AgInSeTe (#24) | HSE06 + spin-orbit coupling | intrinsic charge-carrier density (n_i, 600 K) 4.2e+15 cm^-3 | intrinsic charge-carrier density (n_i, 900 K) 1.2e+17 cm^-3
F3In2 (#12) | r²SCAN + spin-orbit coupling | intrinsic charge-carrier density (n_i, 600 K) 3.1e+14 cm^-3 | intrinsic charge-carrier density (n_i, 900 K) 3.6e+16 cm^-3
AgCdInSe3 (Cm) | HSE06 + spin-orbit coupling | intrinsic charge-carrier density (n_i, 600 K) 1.7e+16 cm^-3 | intrinsic charge-carrier density (n_i, 900 K) 3.2e+17 cm^-3
cubic inverse perovskite Ca3OSi | HSE06 + spin-orbit coupling | intrinsic charge-carrier density (n_i, 300 K) 6.6e+14 cm^-3 | intrinsic charge-carrier density (n_i, 600 K) 1.9e+17 cm^-3 | intrinsic charge-carrier density (n_i, 900 K) 1.8e+18 cm^-3
CuPt-ordered GaAs0.5P0.5 | r²SCAN + spin-orbit coupling | intrinsic charge-carrier density (n_i, 900 K) 8.6e+15 cm^-3
Tl2CdGeTe4 (I-42m) | r²SCAN + spin-orbit coupling (remark: The undoped crystal's own electrons and holes change the coefficient by 10 μV/K or more up to 10¹⁹ per cm³ at 600 K and up to 10¹⁹ at 900 K, and the second set's often at heavier doping and lower temperature too. Those values, of which some even have their sign reversed, hang on the gap, and on giving electrons and holes the same relaxation time. r2SCAN usually makes a gap too narrow. HSE06 gives these bands a gap of 0.59 eV) | intrinsic charge-carrier density (n_i, 300 K) 5.7e+15 cm^-3 | intrinsic charge-carrier density (n_i, 600 K) 9.8e+17 cm^-3 | intrinsic charge-carrier density (n_i, 900 K) 7.8e+18 cm^-3
zinc diarsenide (#14) | r²SCAN + spin-orbit coupling (remark: The undoped crystal's own electrons and holes change the coefficient by 10 μV/K or more up to 10¹⁸ per cm³ at 600 K and up to 10¹⁹ at 900 K, and the second set's often at heavier doping and lower temperature too. Those values hang on the gap, and on giving electrons and holes the same relaxation time. r2SCAN usually makes a gap too narrow. HSE06 gives these bands a gap of 0.91 eV) | intrinsic charge-carrier density (n_i, 300 K) 3.3e+14 cm^-3 | intrinsic charge-carrier density (n_i, 600 K) 1.5e+17 cm^-3 | intrinsic charge-carrier density (n_i, 900 K) 1.9e+18 cm^-3
tetragonal platinum(II) sulfide | HSE06 + spin-orbit coupling | intrinsic charge-carrier density (n_i, 900 K) 1.2e+16 cm^-3
In2SnS (I-42d) | r²SCAN + spin-orbit coupling (remark: The undoped crystal's own electrons and holes change the coefficient by 10 μV/K or more up to 10¹⁹ per cm³ at 300 K, up to 10²⁰ at 600 K and up to 10²⁰ at 900 K, and the second set's often at heavier doping and lower temperature too. Those values, of which some even have their sign reversed, hang on the gap, and on giving electrons and holes the same relaxation time. r2SCAN can close a real gap. HSE06 gives these bands a gap of 0.25 eV) | intrinsic charge-carrier density (n_i, 300 K) 8.6e+17 cm^-3 | intrinsic charge-carrier density (n_i, 600 K) 4e+18 cm^-3 | intrinsic charge-carrier density (n_i, 900 K) 1e+19 cm^-3
Bi2O7Sr2 (#74) | r²SCAN + spin-orbit coupling (remark: The undoped crystal's own electrons and holes change the coefficient by 10 μV/K or more up to 10¹⁸ per cm³ at 600 K and up to 10¹⁹ at 900 K, and the second set's often at heavier doping and lower temperature too. Those values, of which some even have their sign reversed, hang on the gap, and on giving electrons and holes the same relaxation time. r2SCAN usually makes a gap too narrow. HSE06 gives these bands a gap of 1.71 eV) | intrinsic charge-carrier density (n_i, 600 K) 3.7e+16 cm^-3 | intrinsic charge-carrier density (n_i, 900 K) 1e+18 cm^-3
tin monoxide (#64) | r²SCAN + spin-orbit coupling | intrinsic charge-carrier density (n_i, 900 K) 4.6e+15 cm^-3
ordered SnTe0.2S0.8 (#12) | HSE06 + spin-orbit coupling | intrinsic charge-carrier density (n_i, 300 K) 2.2e+18 cm^-3 | intrinsic charge-carrier density (n_i, 600 K) 8.8e+18 cm^-3 | intrinsic charge-carrier density (n_i, 900 K) 2.1e+19 cm^-3
La4N5Y (#79) | r²SCAN + spin-orbit coupling (remark: The undoped crystal's own electrons and holes change the coefficient by 10 μV/K or more up to 10¹⁹ per cm³ at 600 K and up to 10²⁰ at 900 K, and the second set's often at heavier doping and lower temperature too. Those values, of which some even have their sign reversed, hang on the gap, and on giving electrons and holes the same relaxation time. r2SCAN usually makes a gap too narrow. HSE06 gives these bands a gap of 0.92 eV) | intrinsic charge-carrier density (n_i, 300 K) 2.5e+15 cm^-3 | intrinsic charge-carrier density (n_i, 600 K) 7.8e+17 cm^-3 | intrinsic charge-carrier density (n_i, 900 K) 7.1e+18 cm^-3
CdGaNd (#189) | r²SCAN + spin-orbit coupling (remark: The undoped crystal's own electrons and holes change the coefficient by 10 μV/K or more up to 10²⁰ per cm³ at 300 K, up to 10²¹ at 600 K and up to 10²¹ at 900 K, and the second set's often at heavier doping and lower temperature too. Those values, of which some even have their sign reversed, hang on the overlap, and on giving electrons and holes the same relaxation time. r2SCAN can close a real gap. In the DFT code and without spin-orbit coupling, HSE06 gives these bands no gap) | intrinsic charge-carrier density (n_i, 300 K) 2.5e+20 cm^-3 | intrinsic charge-carrier density (n_i, 600 K) 3.1e+20 cm^-3 | intrinsic charge-carrier density (n_i, 900 K) 4.3e+20 cm^-3
CdHg2Se2Te (#36) | HSE06 + spin-orbit coupling | intrinsic charge-carrier density (n_i, 300 K) 6e+15 cm^-3 | intrinsic charge-carrier density (n_i, 600 K) 3.3e+17 cm^-3 | intrinsic charge-carrier density (n_i, 900 K) 1.7e+18 cm^-3
ordered Hg0.25Cd0.75S (#215) | r²SCAN + spin-orbit coupling (remark: The undoped crystal's own electrons and holes change the coefficient by 10 μV/K or more up to 10¹⁸ per cm³ at 900 K, and the second set's often at heavier doping and lower temperature too. Those values hang on the gap, and on giving electrons and holes the same relaxation time. r2SCAN usually makes a gap too narrow. HSE06 gives these bands a gap of 1.65 eV) | intrinsic charge-carrier density (n_i, 600 K) 8.3e+14 cm^-3 | intrinsic charge-carrier density (n_i, 900 K) 5.3e+16 cm^-3